DFT results

C vacancy near the interface of SiO₂ on the (0001) and (000-1) faces of 4H-SiC, 1.3 Å from the SiO₂/4H-SiC(0001) interface (Si face, interface 1), on the SiC side, site bonded to 4 Si | HSE06 hybrid DFT (remark: one site in one model) | net spin polarization N↑ − N↓ in charge state -2: 0.00 μB | d(Si–Si), shortest across the vacancy in the -2 charge state: 2.40 angstrom
V_O–2H complex near the interface of a-Al₂O₃ on a-InGaZnO₄, at a depth of 2.0 Å in amorphous Al₂O₃ from interface 2 | HSE06 hybrid DFT (remark: one site in one model) | net spin polarization N↑ − N↓ in charge state +2: 0.00 μB
V_O–H complex near the a-SiO₂/a-InGaZnO₄ interface, model 2, at a depth of 5.7 Å in amorphous SiO₂ from interface 1 | HSE06 hybrid DFT (remark: one site in one model) | net spin polarization N↑ − N↓ in charge state 0: 1 μB | H–Si bond length, the shortest bond of the H atom, in charge state 0: 1.45 angstrom | IAO charge of the H atom, charge state 0: -0.18 e | maximum Hirshfeld spin moment on a single atom (Si), charge state 0: 0.66 μB
Si vacancy near the interface of SiO2 on Si(001) under 1.5% biaxial compression, d = 7.7 Å into Si from interface 1, 4 bonded Si neighbours | HSE06 hybrid DFT (remark: one site in one model) | net spin polarization N↑ − N↓ in charge state +1: 1 μB | d(Si–Si), shortest across the vacancy in the +1 charge state: 2.86 angstrom | maximum Hirshfeld spin moment on a single atom (Si), charge state +1: 0.43 μB